formula & system & method & remark & result \\
\hline
SiI₂CH₂CHCH₂ adsorbed on the Si-terminated CoSi₂(111) surface & - & optB88-vdW//rev-vdW-DF2 & the same calculation in rev-vdW-DF2 missed its lab check & ΔE_form (ref. CH₄(g), SiH₄(g), HI(g), H₂(g)) -0.15 eV \\
an interstitial O2 molecule in amorphous InGaZnO4 & at a site beside a void where it rests at charge 0 as a triplet O2 molecule, with O bonded to no metal, and O bonded to Zn at 2.25 Å, Fermi level at the conduction band minimum, against O2 gas & DD-PBE0 & a learned potential made the glass; not checked against measurements, and a related check on crystals missed; without dispersion; one site in one model & E^f (q = 0) 1.59 eV; E^f (q = -1) 0.35 eV; E^f (q = -2) -0.48 eV \\
SiClF/CoSi(100) with mixed Co/Si termination & - & r2SCAN+rVV10//rev-vdW-DF2 & the same calculation in rev-vdW-DF2 missed its lab check; the slab's lower magnetic state isn't used & ΔE_form (ref. HF(g), SiH₄(g), HCl(g), H₂(g)) -3.12 eV \\
Si vacancy near the interface of SiO2 on Si(001) under 1.5% biaxial tension & in Si, 7.6 Å from interface 1, site coordinated by 4 Si, EF at the Si VBM, chemical potential referenced to Si & HISS & one site in one model; the defect moves or rebonds away from this site; not checked against measurements & defect formation energy E_f for q = -2 6.64 eV \\
SiI adsorbed on Mo(321) & - & optB88-vdW//rev-vdW-DF2 & the same calculation in rev-vdW-DF2 missed its lab check & formation energy (gas-phase references: SiH₄, HI, H₂) -2.14 eV \\
Cp adsorbed on Si-terminated TiSi(210) (axes b < c < a) & - & optB88-vdW//rev-vdW-DF2 & the same calculation in rev-vdW-DF2 missed its lab check & formation energy relative to CH₄(g) and H₂(g) 4.54 eV \\
N_O in amorphous In-Ga-Zn-O (In:Ga:Zn = 1:1:4) & averaged over sites, EF = CBM, ½N₂ and ½O₂ references & HSE & a learned potential made the glass; not checked against measurements, and a related check on crystals missed; a single hole may be bound too weakly & E^f (q = 0) 4.65 eV \\
CH₂ adsorbed on CH₃-precovered Ir(111) with 7.8 CH₃ per nm² & lateral cell area: 1.03 nm² & RPBE//rev-vdW-DF2 & the same calculation in rev-vdW-DF2 missed its lab check on clean surfaces; the layer rearranges into a higher form than its reference, and a lower one may exist; an adsorbed state may be short-lived & formation energy relative to CH₄(g) and H₂(g) 2.44 eV; ΔE_ads relative to the clean surface (positive = weaker adsorption) 1.32 eV \\
SiH2Br adsorbed on Si-terminated ZrSi2(021) (axes c < a < b) & - & optB88-vdW//rev-vdW-DF2 & the same calculation in rev-vdW-DF2 missed its lab check & formation energy (gas-phase references: SiH₄, HBr, H₂) -1.95 eV \\
an O vacancy near the interface of HfO2/SiO2 on Si(001) & 2.6 Å into the amorphous SiO2 from interface 4, the lower (001) face of Si against SiO2, at a site bonded to 2 Si, Fermi level at the VBM of Si, against O2 molecules & r²SCAN & one site in one model; not converged with the cell's size; not checked against measurements & defect formation energy E_f for q = +1 6.87 eV \\
a-In-Ga-Zn-O (In:Ga:Zn = 4:2:3) containing an O_i defect & at a site where it rests at charge 0 as a peroxide ion, with O bonded to In at 2.12 Å, In at 2.20 Å, In at 2.55 Å, and O bonded to Zn at 1.94 Å, In at 2.18 Å, Ga at 2.23 Å, Fermi level at the conduction band minimum, against ½O2 & r²SCAN & a learned potential made the glass; not checked against measurements, and a related check on crystals missed; one site in one model; includes a lasting rearrangement of the glass & E^f (q = -2) -0.58 eV \\
O interstitial in amorphous Ga-Zn-O (Ga:Zn = 1:2) & where the defect of charge 0 is a peroxide species, first O coordinated to Ga at 1.90 Å and Zn at 2.08 Å, second to Zn at 1.92 and 1.98 Å, EF at the bottom of the conduction band, with respect to 1/2 O₂ & r²SCAN & a learned potential made the glass; not checked against measurements, and a related check on crystals missed; a single hole may be bound too weakly; one site in one model; a lower form of another sort isn't counted & E^f (q = -1) -0.23 eV \\
interstitial H in amorphous In-Ga-Zn oxide (In:Ga:Zn = 5:1:3) & mean over 8 sites with 1 In + 1 Zn around the site, Fermi level at the conduction band minimum, against ½H2 & HSE & a learned potential made the glass; not checked against measurements & formation energy in charge state -1 (hydride configurations only for charge -1) 1.34 eV \\
oxygen vacancy (V_O) in amorphous gallium zinc oxide with Ga:Zn = 1:1 & averaged over 5 sites, each O site surrounded by 1 Ga + 3 Zn, Fermi level at the conduction band minimum, referenced to ½O₂ & HSE & a learned potential made the glass; not checked against measurements & E^f (q = +2) 4.87 eV \\
W(CH₃NCH₂)_ads on tungsten (110) & - & rev-vdW-DF2 & this method missed its lab check & formation energy w.r.t. W(s) + CH₄(g) + NH₃(g) + H₂(g) 1.89 eV \\
Ir(cyclo[CCH2CH2CHCHCH2CH2CH])(EtCp) adsorbed on Si-terminated IrSi(011) (axes b < a < c) & - & r2SCAN+rVV10//rev-vdW-DF2 & the same calculation in rev-vdW-DF2 missed its lab check & reaction energy of formation from solid iridium, gaseous CH₄ and gaseous H₂ 14.95 eV \\
N_O in amorphous Ga-Zn oxide (Ga:Zn = 2:1) & for EF at the conduction band minimum and ½N₂ and ½O₂ reservoirs, at the oxygen site formerly bound to gallium at 1.81 and 1.88 Å and zinc at 1.99 Å & r²SCAN & a learned potential made the glass; not checked against measurements, and a related check on crystals missed; a single hole may be bound too weakly; one site in one model & E^f (q = 0) 4.37 eV \\
SiF2CH3 adsorbed on Ni/Si-terminated NiSi(111) & - & optB88-vdW//rev-vdW-DF2 & the same calculation in rev-vdW-DF2 missed its lab check & ΔE_form (ref. CH₄(g), SiH₄(g), HF(g), H₂(g)) -3.43 eV \\
AlBr₂/Al₃Sc(111) with mixed Al/Sc termination & - & RPBE//rev-vdW-DF2 & the same calculation in rev-vdW-DF2 missed its lab check & reaction energy of formation from solid aluminum, gaseous HBr and gaseous H₂ -2.77 eV \\
CH₂C(C)CC_ads on ruthenium (0001) & - & RPBE//rev-vdW-DF2 & the same calculation in rev-vdW-DF2 missed its lab check & formation energy relative to CH₄(g) and H₂(g) 7.50 eV \\
Ni(CH2CHCH2)Cp adsorbed on Si-terminated NiSi2(111) precovered with 5.2 I per nm² & lateral cell area: 1.15 nm² & optB88-vdW//rev-vdW-DF2 & the same calculation in rev-vdW-DF2 missed its lab check on clean surfaces & formation energy (against Ni(CH2CHCH2)Cp(g)) -1.19 eV \\
Al(N(CH3)2) adsorbed on Al-terminated γ-TiAl(110) & - & optB88-vdW//rev-vdW-DF2 & the same calculation in rev-vdW-DF2 missed its lab check & formation energy w.r.t. Al(s) + CH₄(g) + NH₃(g) + H₂(g) 0.59 eV \\
SiH₃SiH₂SiH₂ adsorbed on the O-precovered (12.1 nm⁻²), Si-terminated (112) surface of tetragonal MoSi₂ & lateral cell area: 1.24 nm² & r2SCAN+rVV10//rev-vdW-DF2 & the same calculation in rev-vdW-DF2 missed its lab check on clean surfaces; the surface itself rearranges; the layer has a lower arrangement that the search missed; may include a further rebuilding of the surface & formation energy relative to SiH₄(g) and H₂(g) -0.39 eV; ΔE_ads relative to the clean surface (positive = weaker adsorption) 0.65 eV \\
CH₂CC/CoAl(110) with mixed Al/Co termination & - & r2SCAN+rVV10//rev-vdW-DF2 & the same calculation in rev-vdW-DF2 missed its lab check; the slab's lower magnetic state isn't used & formation energy relative to CH₄(g) and H₂(g) 3.94 eV \\
near-interface V_O in a SiO₂/Si₃N₄ stack & z = 2.7 Å into a-SiO₂ (z = 0 at interface 1), bonding neighbors: 2 Si, EF = 0 at the a-Si₃N₄ VBM, O₂ molecules as chemical potential reference & HSE & one site in one model; not checked against measurements & defect formation energy E_f for q = +2 4.45 eV; defect formation energy E_f for q = +1 5.27 eV; defect formation energy E_f for q = 0 6.38 eV; defect formation energy E_f for q = -1 10.13 eV; defect formation energy E_f for q = -2 14.64 eV \\
self-trapped holes (a peroxide at charge +2) in amorphous In-Zn oxide (In:Zn = 1:5) & on atoms within a few Å of an O site at the top of the valence band, originally bonded to Zn at 1.93 Å, Zn at 1.94 Å, Zn at 1.97 Å, Zn at 2.49 Å, Fermi level at the conduction band minimum, against the perfect film & r²SCAN & a learned potential made the glass; not checked against measurements, and a related check on crystals missed; one site in one model; the holes would rather be in the valence band & E^f (q = +2) 2.16 eV \\
cyclo[C(CH₃)(SiI₂)CHCHCHCH] on the Si termination of PtSi(011) (axis setting b < a < c) & - & r2SCAN+rVV10//rev-vdW-DF2 & the same calculation in rev-vdW-DF2 missed its lab check & ΔE_form (ref. CH₄(g), SiH₄(g), HI(g), H₂(g)) 2.81 eV \\
interstitial H near the interface of amorphous Al2O3 on amorphous InGa3Zn2O8 & 0.6 Å into the amorphous InGa3Zn2O8 from interface 1, bonded to 1 O at charge +1, bonded to 1 Ga + 1 Zn at charge -1, Fermi level at the VBM of amorphous InGa3Zn2O8, against H2 molecules & HSE & one site in one model; its depth differs with its charge; not checked against measurements & defect formation energy E_f for q = -1 4.04 eV \\
Rh(CH3C(CH2)CH3)(CO)2 adsorbed on Al/Rh-terminated RhAl(110) & - & rev-vdW-DF2 & this method missed its lab check & formation energy w.r.t. Rh(s) + CH₄(g) + H₂O(g) + H₂(g) 4.45 eV \\
TiCpCl2 adsorbed on Si-terminated C54-TiSi2(111) precovered with 18.4 Si per nm² & lateral cell area: 1.36 nm² & r2SCAN+rVV10//rev-vdW-DF2 & the same calculation in rev-vdW-DF2 missed its lab check on clean surfaces; the surface itself rearranges; the layer rearranges into a lower form than its reference; an adsorbed state may be short-lived; the layer is metastable & formation energy w.r.t. Ti(s) + CH₄(g) + HCl(g) + H₂(g) 0.85 eV; ΔE_ads relative to the clean surface (positive = weaker adsorption) -0.89 eV \\
a-In-Ga-Zn-O (In:Ga:Zn = 1:3:6) containing an Cl_i defect & at a site where it rests at charge -1 as a chloride ion, with Cl bonded to Zn at 2.43 Å, Ga at 2.51 Å, Zn at 2.79 Å, Fermi level at the conduction band minimum, against ½Cl2 & HISS & a learned potential made the glass; not checked against measurements; one site in one model & E^f (q = -1) -1.40 eV \\
cyclo-C(O)CCHCHCCHCHCH₂ adsorbed on Rh(211) & - & rev-vdW-DF2 & this method missed its lab check & formation energy (gas-phase references: H₂O, CH₄, H₂) 8.14 eV \\